Simulation summary

1. a-Al2O3 with an OH site density of 7.2 sites/nm², reaction O-H* + MoCl5 → O-MoCl4* + HCl at a full inhibitor layer of butyltrihydroxysilane (bound by Si(nBu)(OH)3 + OH* → SiC4H11O3* + H2O; 3.6 per nm²), less one molecule per cell,, lateral cell area 1.11 nm², under 10 Pa of gas: transition-state theory on HSE06-D3(BJ)//r2SCAN+rVV10 (remark: not checked against measurements; an unconfirmed saddle; one patch of a glass that a learned potential made; the reference layer relaxed to a lower form; the slab has a lower form; with estimated vibrations) Arrhenius activation energy of the reaction from the adsorbed state (400 °C) 0.18 eV, log10 of the rate constant of the reaction from the adsorbed state in s⁻¹ (400 °C) 11.8, log10 of the reaction probability per collision (400 °C) 0.0
2. a-SiO2 with an OH site density of 4.1 sites/nm², reaction O-H* + Hf(NMe2)4 → O-Hf(NMe2)3* + HNMe2 (Hf(NMe2)4 = tetrakis(dimethylamido)hafnium) at a full inhibitor layer of butyl(dimethylamino)dimethylsilane (bound by SiMe2(nBu)(NMe2) + H* → SiC6H15* + C2H7N; 2.1 per nm²), lateral cell area 1.45 nm², under 10 Pa of gas: transition-state theory on r2SCAN+rVV10 (remark: not checked against measurements; from a constrained structure, not a true saddle; one patch of a glass that a learned potential made; the slab has a lower form; the true top may be higher; with estimated vibrations) Arrhenius activation energy of the reaction from the adsorbed state (250 °C) 0.97 eV, log10 of the prefactor of the reaction from the adsorbed state in s⁻¹ (250 °C) 9.9, log10 of the rate constant of the reaction from the adsorbed state in s⁻¹ (250 °C) 0.5, log10 of the reverse rate constant in s⁻¹ (250 °C) 1.1, log10 of the reaction probability per collision (250 °C) -11.7
3. pristine Ru(0001), reaction Hf(NEtMe)4 → C12H31HfN4* + H* (by C-H scission; Hf(NEtMe)4 = tetrakis(ethylmethylamido)hafnium) at a full inhibitor layer of acetic acid (bound by AcOH → C2H3O2* + ½ H2; 7.6 per nm²), lateral cell area 1.57 nm², under 10 Pa of gas: transition-state theory on rev-vdW-DF2//r2SCAN+rVV10 (remark: not checked against measurements; from a constrained structure, not a true saddle; the inhibitors move aside, over an unknown barrier; with estimated vibrations) Arrhenius activation energy of the reaction from the adsorbed state (250 °C) 3.70 eV, log10 of the rate constant of the reaction from the adsorbed state in s⁻¹ (250 °C) -25.9, log10 of the reaction probability per collision (250 °C) -41.8
4. β-Si3N4(0001) with 6.0 OH and 6.0 NH per nm², reaction O-H* + MoCl5 → O-MoCl4* + HCl at a full inhibitor layer of (dimethylamino)trimethylsilane (bound by SiMe3(NMe2) + H* → SiC3H9* + C2H7N; 2.0 per nm²), less one molecule per cell,, 1.50 nm² cell, gas at 10 Pa: transition-state theory on r2SCAN+rVV10 (remark: not checked against measurements; from a constrained structure, not a true saddle; the slab has a lower form; with estimated vibrations) Arrhenius activation energy of the reaction from the adsorbed state (400 °C) 1.16 eV, log10 of the prefactor of the reaction from the adsorbed state in s⁻¹ (400 °C) 13.2, log10 of the rate constant of the reaction from the adsorbed state in s⁻¹ (400 °C) 4.5, log10 of the reverse rate constant in s⁻¹ (400 °C) 8.1, log10 of the reaction probability per collision (400 °C) -2.9
5. pristine Co(0001), reaction Ru(EtCp)2 → C14H17Ru* + H* (by C-H scission; Ru(EtCp)2 = bis(ethylcyclopentadienyl)ruthenium) at a full inhibitor layer of acetic acid (bound by AcOH → C2H3O2* + ½ H2; 6.8 per nm²), lateral cell area 1.47 nm², under 10 Pa of gas: transition-state theory on optB88-vdW//r2SCAN+rVV10 (remark: not checked against measurements; an unconfirmed saddle; the inhibitors move aside, over an unknown barrier; with estimated vibrations) Arrhenius activation energy of the reaction from the adsorbed state (250 °C) 1.94 eV, log10 of the rate constant of the reaction from the adsorbed state in s⁻¹ (250 °C) -5.6, log10 of the reverse rate constant in s⁻¹ (250 °C) 10.1, log10 of the reaction probability per collision (250 °C) -17.3
6. Si(110):H with one Si–H bond per top-layer atom, reaction Si-H* + SiH4 → Si-SiH3* + H2, lateral cell area 1.25 nm², under 10 Pa of gas: transition-state theory on r2SCAN+rVV10 (remark: this method missed its lab check on sticking probabilities; a lower path may exist) Arrhenius activation energy of the reaction from the adsorbed state (250 °C) 2.50 eV, log10 of the prefactor of the reaction from the adsorbed state in s⁻¹ (250 °C) 11.8, log10 of the rate constant of the reaction from the adsorbed state in s⁻¹ (250 °C) -12.3, log10 of the reverse rate constant in s⁻¹ (250 °C) -14.4, log10 of the reaction probability per collision (250 °C) -25.4
7. amorphous HfO2 with 6.7 OH per nm², reaction HfCl4 → HfCl3* + Cl* at a full inhibitor layer of HCOOH (bound by HCOOH + OH* → CHO2* + H2O; 6.7 per nm²), less one molecule per cell,, 1.19 nm² cell, gas at 10 Pa: transition-state theory on r2SCAN+rVV10 (remark: not checked against measurements; from a constrained structure, not a true saddle; one patch of a glass that a learned potential made; with estimated vibrations) Arrhenius activation energy of the reaction from the adsorbed state (250 °C) 0.87 eV, log10 of the prefactor of the reaction from the adsorbed state in s⁻¹ (250 °C) 12.7, log10 of the rate constant of the reaction from the adsorbed state in s⁻¹ (250 °C) 4.3, log10 of the forward rate per site in s⁻¹, ignoring the reverse reaction (250 °C) 2.8
8. TiN (100), bare, reaction Mo(NMe2)4 → C8H23MoN4* + H* (by C-H scission, on the surface's metal atoms; Mo(NMe2)4 = tetrakis(dimethylamido)molybdenum) at a full inhibitor layer of bis(dimethylamino)dimethylsilane (bound by SiMe2(NMe2)2 → SiC4H12N* + C2H6N*; 1.1 per nm²), lateral cell area 1.78 nm², under 10 Pa of gas: transition-state theory on optB88-vdW//r2SCAN+rVV10 (remark: not checked against measurements; its electronic state is in doubt; with estimated vibrations) Arrhenius activation energy of the reaction from the adsorbed state (250 °C) 1.67 eV, log10 of the rate constant of the reaction from the adsorbed state in s⁻¹ (250 °C) -8.1, log10 of the reaction probability per collision (250 °C) -19.0
9. pristine W(110), reaction Hf(NEtMe)4 → C12H31HfN4* + H* (by C-H scission; Hf(NEtMe)4 = tetrakis(ethylmethylamido)hafnium) at a full inhibitor layer of ethanol (bound by EtOH → C2H5O* + ½ H2; 6.7 per nm²), lateral cell area 1.48 nm², under 10 Pa of gas: transition-state theory on rev-vdW-DF2//r2SCAN+rVV10 (remark: not checked against measurements; an unconfirmed saddle; the inhibitors move aside, over an unknown barrier; with estimated vibrations) Arrhenius activation energy of the reaction from the adsorbed state (250 °C) 2.48 eV, log10 of the rate constant of the reaction from the adsorbed state in s⁻¹ (250 °C) -14.5, log10 of the reverse rate constant in s⁻¹ (250 °C) 2.5, log10 of the reaction probability per collision (250 °C) -29.7
10. pristine Mo(110), reaction GaMe3 → GaMe2* + Me* (GaMe3 = trimethylgallium) at a full inhibitor layer of (dimethylamino)trimethylsilane (bound by SiMe3(NMe2) → SiC5H14N* + ½ H2; 2.0 per nm²), lateral cell area 1.54 nm², under 10 Pa of gas: transition-state theory on rev-vdW-DF2//r2SCAN+rVV10 (remark: not checked against measurements; from a constrained structure, not a true saddle; the inhibitors move aside, over an unknown barrier; the top may be a constrained point on the way into the layer; with estimated vibrations) Arrhenius activation energy of the reaction from the adsorbed state (250 °C) 0.17 eV, log10 of the rate constant of the reaction from the adsorbed state in s⁻¹ (250 °C) 10.4, log10 of the reverse rate constant in s⁻¹ (250 °C) -0.4, log10 of the forward rate per site in s⁻¹, ignoring the reverse reaction (250 °C) 0.9
11. pristine Pt(111), reaction Hf(OtBu)4 → C16H35HfO4* + H* (by C-H scission; Hf(OtBu)4 = tetrakis(tert-butoxo)hafnium), lateral cell area 1.67 nm², under 10 Pa of gas: transition-state theory on r2SCAN+rVV10 (remark: this method missed its lab check on sticking probabilities; its electronic state is in doubt) Arrhenius activation energy of the reaction from the adsorbed state (250 °C) 0.57 eV, log10 of the prefactor of the reaction from the adsorbed state in s⁻¹ (250 °C) 12.9, log10 of the rate constant of the reaction from the adsorbed state in s⁻¹ (250 °C) 7.4, log10 of the reverse rate constant in s⁻¹ (250 °C) 5.3, log10 of the reaction probability per collision (250 °C) 0.0
12. bare C54 TiSi2(001) surface, reaction [C4H9S]* + Hf(NMe2)4 → NMe2* + [C4H9S]Hf(NMe2)3 (Hf(NMe2)4 = tetrakis(dimethylamido)hafnium) at a full inhibitor layer of butanethiol (bound by BuSH → C4H9S* + H*; 5.1 per nm²), less one molecule per cell,, lateral cell area 1.57 nm², under 10 Pa of gas: transition-state theory on r2SCAN+rVV10 (remark: not checked against measurements; from a constrained structure, not a true saddle; the slab has a lower form; the true top may be higher; with estimated vibrations) Arrhenius activation energy of the reaction from the adsorbed state (250 °C) 2.20 eV, log10 of the prefactor of the reaction from the adsorbed state in s⁻¹ (250 °C) 8.1, log10 of the rate constant of the reaction from the adsorbed state in s⁻¹ (250 °C) -13.1, log10 of the reaction probability per collision (250 °C) -25.6
13. amorphous WO3 with 4.1 OH per nm² (a model of tungsten's native oxide), reaction O-H* + HfCl4 → O-HfCl3* + HCl at a full inhibitor layer of acetic acid (bound by AcOH + OH* → C2H3O2* + H2O; 3.4 per nm²), 1.46 nm² cell, gas at 10 Pa: transition-state theory on HSE06-D3(BJ)//r2SCAN+rVV10 (remark: not checked against measurements; from a constrained structure, not a true saddle; one patch of a glass that a learned potential made; with estimated vibrations) Arrhenius activation energy of the reaction from the adsorbed state (250 °C) 1.68 eV, log10 of the rate constant of the reaction from the adsorbed state in s⁻¹ (250 °C) -2.6, log10 of the reverse rate constant in s⁻¹ (250 °C) 3.6, log10 of the reaction probability per collision (250 °C) -7.4
14. model native oxide of Cu: Cu2O(100), bridging OH coverage 5.6 per nm², reaction Ru(EtCp)2 → C14H17Ru* + H* (by C-H scission, and then H2O leaves to the gas; Ru(EtCp)2 = bis(ethylcyclopentadienyl)ruthenium) at a full inhibitor layer of acetic acid (bound by AcOH + OH* → C2H3O2* + H2O; 5.6 per nm²), less one molecule per cell,, lateral cell area 1.43 nm², under 10 Pa of gas: transition-state theory on rev-vdW-DF2//r2SCAN+rVV10 (remark: not checked against measurements; with estimated vibrations) Arrhenius activation energy of the reaction from the adsorbed state (250 °C) 1.83 eV, log10 of the rate constant of the reaction from the adsorbed state in s⁻¹ (250 °C) -4.8, log10 of the reverse rate constant in s⁻¹ (250 °C) 8.1, Arrhenius activation energy of desorption of the gaseous product (250 °C) 0.83 eV, log10 of the rate constant of desorption of the gaseous product in s⁻¹ (250 °C) 8.5, log10 of the reaction probability per collision (250 °C) -18.4
15. a-TiO2 with an OH site density of 4.1 sites/nm², reaction O-H* + HfCl4 → O-HfCl3* + HCl at a full inhibitor layer of trimethoxy(propyl)silane (bound by Si(nPr)(OMe)3 + H* → SiC5H13O2* + CH4O; 2.0 per nm²), less one molecule per cell,, lateral cell area 1.46 nm², under 10 Pa of gas: transition-state theory on ωB97M-V//r2SCAN+rVV10 (remark: not checked against measurements; an unconfirmed saddle; one patch of a glass that a learned potential made; with estimated vibrations) Arrhenius activation energy of the reaction from the adsorbed state (250 °C) 0.76 eV, log10 of the rate constant of the reaction from the adsorbed state in s⁻¹ (250 °C) 5.8, log10 of the reverse rate constant in s⁻¹ (250 °C) 11.4, log10 of the reaction probability per collision (250 °C) 0.0
16. hydroxylated monoclinic ZrO2(-111) facet bearing 4.5 bridging OH groups per square nanometer, reaction C6H11O* + H2 → C6H12O + H* at a full inhibitor layer of 3-hexyne (bound by hexyne + H* → C6H11*; 3.0 per nm²), lateral cell area 1.33 nm², under 10 Pa of gas: transition-state theory on r2SCAN+rVV10 (remark: this method missed its lab check on layers' densities and losses; a higher saddle may lie on the way) Arrhenius activation energy of the reaction from the adsorbed state (250 °C) 1.29 eV, log10 of the prefactor of the reaction from the adsorbed state in s⁻¹ (250 °C) 11.5, log10 of the rate constant of the reaction from the adsorbed state in s⁻¹ (250 °C) -1.0, log10 of the reverse rate constant in s⁻¹ (250 °C) 12.6, log10 of the reaction probability per collision (250 °C) -17.7